Simulation summary

DFT-r2SCAN gives a defect pair of an O-on-P substitution and a P-site vacancy in ZB indium monophosphide (remark: the host may rearrange around O_P–v_P(0)) a metastable transition level ε(+/0) measured from the VBM of 0.44 eV. DFT-HSE06 gives a defect pair of a La-on-Hf substitution and a Sr-on-Hf substitution in ferroelectric orthorhombic hafnium(IV) oxide a metastable transition level ε(-/2-) measured from the VBM of 1.51 eV and a metastable transition level ε(-/2-) measured down from the CBM of 4.58 eV. DFT-r2SCAN gives the H interstitial in cubic gallium monophosphide a metastable transition level ε(+/0) measured from the VBM of 1.31 eV and a metastable transition level ε(0/-) measured from the VBM of 0.74 eV. DFT-HSE06 predicts that a defect pair of a C-on-O substitution and a Mo-on-In substitution in bixbyite diindium trioxide (remark: C_O–Mo_In(+6) has rearranged away from the named sites; C_O–Mo_In(+6) may not be converged; the host may rearrange around C_O–Mo_In(+6); a level of C_O–Mo_In may be missing) has a metastable transition level ε(7+/6+) measured from the VBM of 0.35 eV, a metastable transition level ε(7+/6+) measured down from the CBM of 2.25 eV, a metastable transition level ε(6+/5+) measured from the VBM of 1.56 eV and a metastable transition level ε(6+/5+) measured down from the CBM of 1.04 eV. DFT-HSE06 predicts that a defect pair of a Cl-on-O substitution and a Hf-on-Zr substitution in monoclinic zirconium(IV) oxide (P2_1/c) (remark: Cl_O–Hf_Zr(+3) has rearranged away from the named sites; the host may rearrange around Cl_O–Hf_Zr(+3)) has a metastable transition level ε(3+/2+) measured from the VBM of 0.74 eV and a metastable transition level ε(3+/2+) measured down from the CBM of 4.47 eV. DFT-HSE06 predicts that a defect pair of a Ga-on-Hf substitution and a Ta-on-Hf substitution in ordered Hf0.5Zr0.5O2 (Pc) (an ordered alloy) (remark: some electrons of Ga_Hf–Ta_Hf(-4) may be the host's own; the host may rearrange around Ga_Hf–Ta_Hf(-4)) has a metastable transition level ε(3-/4-) measured from the VBM of 5.27 eV and a metastable transition level ε(3-/4-) measured down from the CBM of 0.31 eV. DFT-r2SCAN gives a defect pair of a B-on-Mg substitution and a B-on-Mg substitution in magnesium monoxide (Fm-3m) a metastable transition level ε(2+/+) measured from the VBM of 3.63 eV and a metastable transition level ε(+/0) measured from the VBM of 2.14 eV. DFT-HSE06 predicts that N on O's site next to N on O's site in wurtzite ZnO (P63mc) has a metastable transition level ε(2+/+) measured from the VBM of 1.82 eV, a metastable transition level ε(2+/+) measured down from the CBM of 0.71 eV, a metastable transition level ε(+/0) measured from the VBM of 2.43 eV, a metastable transition level ε(+/0) measured down from the CBM of 0.10 eV, a metastable transition level ε(0/-) measured from the VBM of 1.16 eV and a metastable transition level ε(0/-) measured down from the CBM of 1.37 eV.